GGA-PBEsol run on Ta2GaC MAX phase (P63/mmc), (10-10) surface, 13.4 Å film finished: surface energy = 3.11 J m⁻²
GGA-PBEsol run on LiCoOSe (R3m), (11-20) surface, 9.4 Å film finished: surface energy = 0.99 J m⁻²
GGA-PBEsol run on (110)-oriented zinc-blende gallium antimonide surface, thickness t = 13.0 Å finished: surface energy = 0.56 J m⁻²
GGA-PBEsol run on (001)-oriented orthorhombic MgNb2O5 surface (Cmcm, no. 63), thickness t = 14.7 Å finished: surface energy = 0.71 J m⁻²